Relaxed structures from a DFT study of SiH2I2 adsorbed on Si-terminated C54-TiSi2(111) precovered with 15.4 F per nm²

They can include metastable forms and reference structures, such as a clean host or a free molecule. Learned potentials proposed many of the starting structures, and made any amorphous part.

A slab (F21H2I2Si49Ti24), relaxed in rev-vdW-DF2 with the first 30 atoms held:
98
Lattice="11.8869 0 0 -3.2621 11.4608 0 0 0 27.5" pbc="T T F"
Si 0.07 2.651 6
Si 6.014 2.651 6
Si 2.945 6.471 6
Si 8.889 6.471 6
Si -0.123 10.292 6
Si 5.82 10.292 6
Si 3.042 1.896 6.934
Si 8.986 1.896 6.934
Si -0.026 5.716 6.934
Si 5.917 5.716 6.934
Si 2.849 9.536 6.934
Si 8.792 9.536 6.934
Ti 5.072 0.384 7.256
Ti 11.016 0.384 7.256
Ti 2.004 4.204 7.256
Ti 7.947 4.204 7.256
Ti -1.065 8.024 7.256
Ti 4.879 8.024 7.256
Ti -0.968 3.448 8.19
Ti 4.975 3.448 8.19
Ti 1.907 7.269 8.19
Ti 7.85 7.269 8.19
Ti -1.162 11.089 8.19
Ti 4.782 11.089 8.19
Si 1.062 1.936 8.512
Si 7.005 1.936 8.512
Si 3.937 5.757 8.512
Si 9.88 5.757 8.512
Si 0.868 9.577 8.512
Si 6.812 9.577 8.512
Si 3.943 1.022 9.375
Si 9.98 1.215 9.426
Si 6.89 5.041 9.418
Si 0.883 5.055 9.39
Si -2.11 8.825 9.433
Si 3.814 8.846 9.44
Si 2.794 3.599 9.548
Si 8.886 3.481 9.735
Si -0.139 7.291 9.683
Si 5.743 7.261 9.669
Si 8.63 11.049 9.661
Si 2.738 11.116 9.719
Si -0.018 2.677 10.732
Si 6.141 2.79 10.658
Si 2.809 6.53 10.66
Si 8.848 6.494 10.714
Si 5.733 10.302 10.735
Si -0.237 10.246 10.755
Ti 7.754 8.782 10.925
Ti 1.911 1.042 10.994
Ti 8.005 1.213 11.034
Ti -1.047 4.991 11.037
Ti 4.817 4.96 10.965
Ti 1.849 8.825 11.063
Si 3.948 2.503 11.278
Ti 10.884 0.38 11.861
Ti 1.998 4.147 11.881
Si 6.753 6.547 11.888
Ti -1.137 7.985 11.886
Ti 4.909 0.273 11.961
Ti 7.829 4.244 11.966
Ti 4.716 7.96 11.968
Si 3.875 10.454 12.204
Si 9.937 2.716 12.311
Si 0.907 6.445 12.25
Si -2.311 10.206 12.279
F 3.801 4.579 12.777
F 2.147 1.262 13.29
Si 7.12 1.77 13.333
Si 10.194 5.583 13.429
Si 0.54 1.633 13.629
F 0.967 3.304 13.564
F 1.865 8.944 13.563
F 0.589 10.937 13.597
F 5.533 1.332 13.73
F 6.854 3.4 13.688
F -2.002 7.23 13.702
Si 0.211 9.274 13.664
F 3.683 7.035 13.781
F 8.632 5.14 13.856
F 5.726 8.617 13.934
F -2.318 10.418 13.943
F 6.662 10.986 13.872
F 10.017 2.861 13.98
Si 5.24 10.19 14.096
Si 2.237 6.343 14.268
F 7.82 1.299 14.707
H 6.141 5.928 14.749
F -0.854 5.289 14.764
F 2.635 4.974 14.976
F 0.443 1.474 15.21
F -0.099 9.15 15.222
F 1.791 7.229 15.508
F 4.88 10.259 15.633
Si 6.229 6.166 16.219
I 7.987 7.833 16.611
H 4.944 6.704 16.739
I 6.714 4.029 17.299

A slab (F21H2I2Si49Ti24), relaxed in rev-vdW-DF2 with the first 30 atoms held:
98
Lattice="11.8869 0 0 -3.2621 11.4608 0 0 0 27.5" pbc="T T F"
Si 0.07 2.651 6
Si 6.014 2.651 6
Si 2.945 6.471 6
Si 8.889 6.471 6
Si -0.123 10.292 6
Si 5.82 10.292 6
Si 3.042 1.896 6.934
Si 8.986 1.896 6.934
Si -0.026 5.716 6.934
Si 5.917 5.716 6.934
Si 2.849 9.536 6.934
Si 8.792 9.536 6.934
Ti 5.072 0.384 7.256
Ti 11.016 0.384 7.256
Ti 2.004 4.204 7.256
Ti 7.947 4.204 7.256
Ti -1.065 8.024 7.256
Ti 4.879 8.024 7.256
Ti -0.968 3.448 8.19
Ti 4.975 3.448 8.19
Ti 1.907 7.269 8.19
Ti 7.85 7.269 8.19
Ti -1.162 11.089 8.19
Ti 4.782 11.089 8.19
Si 1.062 1.936 8.512
Si 7.005 1.936 8.512
Si 3.937 5.757 8.512
Si 9.88 5.757 8.512
Si 0.868 9.577 8.512
Si 6.812 9.577 8.512
Si 3.959 1.133 9.427
Si 9.957 1.217 9.419
Si 0.926 5.026 9.412
Si 6.861 4.98 9.408
Si -2.063 8.856 9.427
Si 3.791 8.861 9.402
Si 2.831 3.488 9.608
Si 5.674 7.294 9.579
Si -0.13 7.269 9.672
Si 2.716 11.121 9.711
Si 8.634 11.07 9.66
Si 8.846 3.494 9.761
Si 6 2.61 10.625
Si -0.068 2.649 10.72
Si 2.869 6.452 10.729
Si 8.98 6.59 10.664
Si 5.706 10.286 10.732
Si -0.221 10.295 10.767
Ti 7.797 8.858 10.887
Ti 1.926 1.091 11.016
Ti 7.979 1.17 11.027
Ti 4.935 4.925 11.014
Ti -1.028 4.997 11.046
Ti 1.837 8.795 10.973
Si 6.863 6.657 11.606
Si 3.876 2.627 11.661
Ti 10.844 0.362 11.858
Ti 1.833 4.091 11.932
Ti 4.749 7.94 11.915
Ti -1.074 8.043 11.888
Ti 4.917 0.309 11.955
Ti 7.618 4.228 12.011
Si 0.919 6.501 12.199
Si 3.82 10.354 12.215
Si 9.84 2.732 12.262
Si -2.284 10.25 12.268
F 5.717 4.612 12.845
F 2.064 1.245 13.448
Si 7.271 1.56 13.405
Si 10.091 5.627 13.403
F 0.784 3.265 13.578
F 0.693 10.891 13.649
Si 0.441 1.572 13.677
F 3.811 7.016 13.732
F -1.987 7.291 13.676
F 5.645 1.295 13.779
F 8.486 5.305 13.783
F 5.85 8.523 13.787
Si 0.289 9.245 13.806
F 6.672 10.891 13.842
F 9.958 2.838 13.931
F 7.295 3.133 13.913
F 2.896 4.689 13.91
F -2.37 10.421 13.929
Si 2.366 6.249 14.026
F 1.854 8.798 14.145
Si 5.269 10.059 14.072
F 7.913 0.882 14.74
F -1.015 5.277 14.757
F 0.258 1.45 15.255
H 6.072 5.96 15.281
F -0.315 9.194 15.287
F 2.114 6.436 15.575
F 4.951 9.942 15.617
I 8.144 8.081 16.604
Si 6.598 6.174 16.658
I 7.72 4.12 17.374
H 5.497 6.482 17.606

A slab (F21H2I2Si49Ti24), relaxed in rev-vdW-DF2 with the first 30 atoms held:
98
Lattice="11.8869 0 0 -3.2621 11.4608 0 0 0 27.5" pbc="T T F"
Si 0.07 2.651 6
Si 6.014 2.651 6
Si 2.945 6.471 6
Si 8.889 6.471 6
Si -0.123 10.292 6
Si 5.82 10.292 6
Si 3.042 1.896 6.934
Si 8.986 1.896 6.934
Si -0.026 5.716 6.934
Si 5.917 5.716 6.934
Si 2.849 9.536 6.934
Si 8.792 9.536 6.934
Ti 5.072 0.384 7.256
Ti 11.016 0.384 7.256
Ti 2.004 4.204 7.256
Ti 7.947 4.204 7.256
Ti -1.065 8.024 7.256
Ti 4.879 8.024 7.256
Ti -0.968 3.448 8.19
Ti 4.975 3.448 8.19
Ti 1.907 7.269 8.19
Ti 7.85 7.269 8.19
Ti -1.162 11.089 8.19
Ti 4.782 11.089 8.19
Si 1.062 1.936 8.512
Si 7.005 1.936 8.512
Si 3.937 5.757 8.512
Si 9.88 5.757 8.512
Si 0.868 9.577 8.512
Si 6.812 9.577 8.512
Si 3.943 1.022 9.375
Si 9.98 1.215 9.426
Si 6.89 5.041 9.418
Si 0.883 5.055 9.39
Si -2.11 8.825 9.433
Si 3.814 8.845 9.441
Si 2.794 3.598 9.548
Si 8.887 3.482 9.735
Si -0.139 7.291 9.683
Si 5.743 7.261 9.669
Si 8.63 11.05 9.661
Si 2.738 11.116 9.719
Si -0.018 2.677 10.732
Si 6.141 2.79 10.658
Si 2.809 6.53 10.66
Si 8.848 6.494 10.714
Si 5.734 10.302 10.735
Si -0.237 10.246 10.755
Ti 7.754 8.782 10.925
Ti 1.911 1.042 10.994
Ti 8.005 1.213 11.034
Ti -1.047 4.991 11.037
Ti 4.817 4.96 10.965
Ti 1.849 8.825 11.063
Si 3.948 2.503 11.279
Ti 10.884 0.38 11.861
Ti 1.998 4.148 11.881
Si 6.753 6.547 11.888
Ti -1.137 7.985 11.886
Ti 4.908 0.272 11.961
Ti 7.829 4.244 11.965
Ti 4.716 7.96 11.967
Si 0.906 6.445 12.249
Si 3.875 10.454 12.204
Si 9.937 2.716 12.311
Si -2.311 10.206 12.279
F 3.801 4.579 12.777
F 2.147 1.262 13.29
Si 7.12 1.77 13.332
Si 10.193 5.583 13.43
Si 0.54 1.633 13.629
F 0.967 3.304 13.565
F 1.864 8.945 13.562
F 0.589 10.937 13.597
F 5.533 1.331 13.73
F 6.854 3.4 13.688
F -2.002 7.229 13.703
Si 0.211 9.274 13.664
F 3.681 7.036 13.78
F 8.632 5.139 13.856
F 5.726 8.617 13.934
F -2.318 10.417 13.943
F 6.661 10.986 13.873
F 10.017 2.861 13.98
Si 5.239 10.191 14.095
Si 2.236 6.344 14.267
F 7.82 1.299 14.706
H 6.131 5.923 14.74
F -0.854 5.288 14.764
F 2.634 4.975 14.976
F 0.443 1.474 15.21
F -0.099 9.15 15.222
F 1.789 7.229 15.507
F 4.878 10.259 15.633
Si 6.207 6.162 16.21
I 7.98 7.808 16.618
H 4.923 6.716 16.717
I 6.652 4.02 17.297

A slab (F21H2I2Si49Ti24), relaxed in rev-vdW-DF2 with the first 30 atoms held:
98
Lattice="11.8869 0 0 -3.2621 11.4608 0 0 0 27.5" pbc="T T F"
Si 0.07 2.651 6
Si 6.014 2.651 6
Si 2.945 6.471 6
Si 8.889 6.471 6
Si -0.123 10.292 6
Si 5.82 10.292 6
Si 3.042 1.896 6.934
Si 8.986 1.896 6.934
Si -0.026 5.716 6.934
Si 5.917 5.716 6.934
Si 2.849 9.536 6.934
Si 8.792 9.536 6.934
Ti 5.072 0.384 7.256
Ti 11.016 0.384 7.256
Ti 2.004 4.204 7.256
Ti 7.947 4.204 7.256
Ti -1.065 8.024 7.256
Ti 4.879 8.024 7.256
Ti -0.968 3.448 8.19
Ti 4.975 3.448 8.19
Ti 1.907 7.269 8.19
Ti 7.85 7.269 8.19
Ti -1.162 11.089 8.19
Ti 4.782 11.089 8.19
Si 1.062 1.936 8.512
Si 7.005 1.936 8.512
Si 3.937 5.757 8.512
Si 9.88 5.757 8.512
Si 0.868 9.577 8.512
Si 6.812 9.577 8.512
Si 3.944 1.023 9.377
Si 9.979 1.216 9.424
Si 6.888 5.039 9.417
Si 0.883 5.055 9.392
Si -2.108 8.825 9.434
Si 3.815 8.845 9.44
Si 2.796 3.597 9.55
Si 8.886 3.483 9.737
Si -0.138 7.292 9.685
Si 5.741 7.261 9.667
Si 8.63 11.049 9.659
Si 2.74 11.115 9.719
Si -0.019 2.68 10.728
Si 6.138 2.786 10.662
Si 2.808 6.531 10.661
Si 8.849 6.495 10.711
Si 5.734 10.3 10.732
Si -0.237 10.246 10.754
Ti 7.754 8.782 10.922
Ti 1.908 1.042 10.995
Ti 8.007 1.212 11.035
Ti -1.048 4.996 11.042
Ti 4.816 4.958 10.965
Ti 1.851 8.826 11.064
Si 3.945 2.5 11.286
Ti 10.88 0.382 11.855
Ti 1.996 4.151 11.882
Si 6.754 6.546 11.877
Ti -1.139 7.986 11.889
Ti 4.914 0.27 11.957
Ti 7.825 4.244 11.969
Ti 4.719 7.957 11.971
Si 3.885 10.449 12.21
Si 9.935 2.717 12.311
Si 0.909 6.451 12.258
Si -2.313 10.209 12.275
F 3.797 4.577 12.775
F 2.131 1.26 13.293
Si 7.133 1.769 13.336
Si 10.176 5.598 13.433
Si 0.525 1.642 13.611
F 0.957 3.309 13.562
F 1.871 8.95 13.552
F 0.586 10.938 13.589
F 5.543 1.327 13.715
F 6.859 3.397 13.702
F -2.022 7.244 13.718
Si 0.216 9.275 13.659
F 3.699 7.034 13.78
F 8.614 5.158 13.857
F -2.323 10.411 13.942
F 6.673 10.99 13.863
F 10.004 2.873 13.979
F 5.775 8.612 13.953
Si 5.262 10.175 14.097
Si 2.249 6.351 14.27
F 7.822 1.3 14.714
F -0.871 5.298 14.766
F 2.62 4.973 14.969
F 0.384 1.475 15.188
F -0.082 9.151 15.22
F 1.81 7.243 15.507
F 4.91 10.262 15.635
I 3.783 1.692 16.737
H -1.744 10.818 16.701
Si 2.134 0.181 17.767
H -0.405 10.819 18.769
I 0.368 1.428 18.916

A slab (F21Si48Ti24), relaxed in rev-vdW-DF2 with the first 30 atoms held:
93
Lattice="11.8869 0 0 -3.2621 11.4608 0 0 0 27.5" pbc="T T F"
Si 0.07 2.651 6
Si 6.014 2.651 6
Si 2.945 6.471 6
Si 8.889 6.471 6
Si -0.123 10.292 6
Si 5.82 10.292 6
Si 3.042 1.896 6.934
Si 8.986 1.896 6.934
Si -0.026 5.716 6.934
Si 5.917 5.716 6.934
Si 2.849 9.536 6.934
Si 8.792 9.536 6.934
Ti 5.072 0.384 7.256
Ti 11.016 0.384 7.256
Ti 2.004 4.204 7.256
Ti 7.947 4.204 7.256
Ti -1.065 8.024 7.256
Ti 4.879 8.024 7.256
Ti -0.968 3.448 8.19
Ti 4.975 3.448 8.19
Ti 1.907 7.269 8.19
Ti 7.85 7.269 8.19
Ti -1.162 11.089 8.19
Ti 4.782 11.089 8.19
Si 1.062 1.936 8.512
Si 7.005 1.936 8.512
Si 3.937 5.757 8.512
Si 9.88 5.757 8.512
Si 0.868 9.577 8.512
Si 6.812 9.577 8.512
Si 3.959 1.131 9.427
Si 9.957 1.217 9.419
Si 0.925 5.026 9.412
Si 6.859 4.97 9.406
Si -2.061 8.858 9.426
Si 3.785 8.866 9.399
Si 2.831 3.487 9.608
Si 5.663 7.302 9.569
Si -0.128 7.27 9.674
Si 2.717 11.124 9.713
Si 8.634 11.07 9.658
Si 8.849 3.494 9.764
Si 6 2.607 10.627
Si -0.068 2.65 10.72
Si 2.87 6.452 10.729
Si 8.992 6.596 10.66
Si 5.709 10.285 10.729
Si -0.22 10.293 10.768
Ti 7.8 8.857 10.884
Ti 1.925 1.091 11.014
Ti 7.98 1.169 11.031
Ti 4.932 4.919 11.012
Ti 1.838 8.794 10.975
Ti -1.027 4.999 11.052
Si 6.863 6.643 11.563
Si 3.876 2.623 11.662
Ti 10.847 0.363 11.856
Ti 1.834 4.093 11.932
Ti 4.753 7.935 11.913
Ti -1.073 8.041 11.89
Ti 4.919 0.305 11.957
Ti 7.617 4.223 12.013
Si 0.922 6.504 12.203
Si 3.828 10.348 12.216
Si 9.84 2.729 12.264
Si -2.282 10.252 12.264
F 5.727 4.619 12.844
Si 7.272 1.557 13.409
Si 10.071 5.641 13.403
F 2.066 1.244 13.452
F 0.786 3.267 13.577
F 0.694 10.886 13.649
Si 0.443 1.574 13.676
F 3.824 7.017 13.732
F -2.015 7.302 13.688
F 5.646 1.29 13.78
F 8.468 5.31 13.78
F 5.896 8.516 13.78
Si 0.297 9.238 13.807
F 6.69 10.893 13.825
F 9.958 2.838 13.932
F 7.296 3.125 13.933
F 2.9 4.692 13.905
F -2.368 10.408 13.925
Si 2.375 6.253 14.023
F 1.867 8.799 14.135
Si 5.296 10.046 14.064
F 7.914 0.866 14.737
F -1.036 5.285 14.756
F 0.254 1.451 15.252
F -0.302 9.18 15.287
F 2.111 6.441 15.569
F 5.017 9.932 15.616
